Calculated properties

* Na1 O8 Pr1 Se2 (space group P-1, triclinic), sodium self-interstitial (Na_i), assuming phase equilibrium with the bulk decomposition products: r2SCAN with HSE06 band edges (remark: further charges may be stable) formation energy (EF = Eg/2) 0.64 eV
* aluminum selenite (space group P63/m, hexagonal), (10-11) surface, terminated by half a plane of O over Se: DFT-r2SCAN γ_surf 0.34 J/m²